Simulation summary

With DFT-r2SCAN, we obtain for an O atom (bonded to 1 In, 1 Ga and 1 Zn; 2.97 Å from the defect) at an O vacancy (charge +2; the missing O was bonded to 2 In, 1 Ga and 1 Zn; nearest metals In at 2.3 Å, Zn at 2.4 Å, In at 2.4 Å, Ga at 2.7 Å and Zn at 3.2 Å) in amorphous InGaZnO4 (cooled at 3 K/ps) (remark: such values missed their lab check; a learned potential made the glass) a C_Q(¹⁷O) of 5.15 MHz and a ηQ of 0.74.